Calculations on As4BeGe2Zn (space group I-4, #82) with PET-OMat-S (machine-learned potential) yield an elastic stiffness c44 of 52.86 GPa, a Poisson's ratio (Hill) of 0.224, a speed of sound (longitudinal, polycrystalline) of 4.915 km/s, a polycrystalline transverse sound velocity of 2.931 km/s and a θD from the mean sound velocity of 345.3 K.
Calculations on CdIn2GeSb4 (space group I-42m) with PET-OMat-S+D3(BJ) (machine-learned potential) yield an elastic stiffness c44 of 20.09 GPa, a Γ-point frequency of the computational cell's topmost phonon branch of 208.8 cm-1, a Poisson's ratio (Hill) of 0.346, a speed of sound (longitudinal, polycrystalline) of 3.340 km/s, a polycrystalline transverse sound velocity of 1.620 km/s and a θD from the mean sound velocity of 168.5 K.
Calculations on CsMgAgTe2 (space group I-4m2) with PET-OMat-S (machine-learned potential) yield an elastic stiffness c44 of 8.13 GPa, a Poisson's ratio (Hill) of 0.282, a speed of sound (longitudinal, polycrystalline) of 2.535 km/s, a polycrystalline transverse sound velocity of 1.397 km/s and a θD from the mean sound velocity of 142.1 K.
Calculations on Mg6O7Zn (space group I4/mmm, #139) with PET-OMAD-S (machine-learned potential) yield an elastic stiffness c44 of 140.0 GPa, a Poisson's ratio (Hill) of 0.214, a speed of sound (longitudinal, polycrystalline) of 8.957 km/s, a polycrystalline transverse sound velocity of 5.400 km/s and a θD from the mean sound velocity of 841.3 K.
Calculations on ordered ZnS0.6Se0.2Te0.2 (space group R3m, #160) with PET-OMat-S (machine-learned potential) yield an elastic stiffness c44 of 23.85 GPa, a Poisson's ratio (Hill) of 0.295, a speed of sound (longitudinal, polycrystalline) of 4.521 km/s, a polycrystalline transverse sound velocity of 2.439 km/s and a θD from the mean sound velocity of 286.5 K.
With SevenNet-l3i5 (machine-learned potential), we obtain for K6O2S (space group P-31m, #162) an elastic stiffness c44 of 9.89 GPa, a Poisson's ratio (Hill) of 0.326, a speed of sound (longitudinal, polycrystalline) of 4.468 km/s, a polycrystalline transverse sound velocity of 2.268 km/s and a θD from the mean sound velocity of 242.8 K.
Calculations on ordered Ta0.5Nb2.5Fe (space group I4/mmm, #139) with hybrid DFT (HSE06) yield an elastic stiffness c44 of -56.55 GPa and a maximum spin magnetic moment on a single atom of 2.796 Bohr magnetons.
Calculations on GaGeNi2 (space group P63/mmc, #194) with MACE-MPA-0 (machine-learned potential) yield an elastic stiffness c44 of 12.09 GPa, a Poisson's ratio (Hill) of 0.384, a speed of sound (longitudinal, polycrystalline) of 4.624 km/s, a polycrystalline transverse sound velocity of 2.006 km/s and a θD from the mean sound velocity of 284.2 K.